Calculated properties

Within r²SCAN molecular dynamics, the O knock-on in HfO2 (hafnium dioxide) (192-atom monoclinic baddeleyite cell at 0 K, a < b < c setting, β = 99°, struck atom bound to 4 Hf, knocked approximately 3° away from [001] and 50° away from a bonded neighbour, with the O atom 2.6 Å ahead lying 0.2 Å off the initial line of flight) (remark: may be off, as a trajectory didn't conserve energy well) is found to have a maximum excursion d_max of the primary knock-on atom (PKA) following a recoil of 20.6 eV of 2.74 Å.